Computed values

[PBE] monoclinic Ge3Si3N8 (Cc), Ga-on-Ge substitution (Ga_Ge) (site 2 of 3), 1/6 substitution: substitution energy E_sub = 1.03 eV
[PBEsol] tetragonal TiVC2 (P4/mmm): K_0 = 296 GPa
[PBE+D3(BJ)] orthorhombic Sb2Se3 (Pnma), nanosheet, 2-layer-thick film: computed E_gap = 0.76 eV; vs experiment: bulk Sb2Se3 (Pnma): band gap = 1.2 eV (300 K)
[r²SCAN] tetragonal WO3 (P4/ncc), N-on-O substitution (N_O) (next to 1 W), 8.33% N doping (remark: doubtful): largest atomic spin magnetic moment = 0.507 μB
[LDA] GaAl2As3 (P3m1), (11-20) surface, 4.0 Å film: electron affinity (EA) = 3.79 eV
[r²SCAN] rhombohedral SnGe (R-3m): density of electronic states g(E) within roughly 0.4 eV on either side of the Fermi level = 0.167 states/eV per atom
[PBE] TaCu (R-3m), neutral H interstitial, 32-atom cell: largest displacement of a host atom = 0.163 Å
[rev-vdW-DF2] tetragonal HfZrN2 (001) surface (I41/amd), 9.1 Å thick: specific surface energy = 1.92 J/m2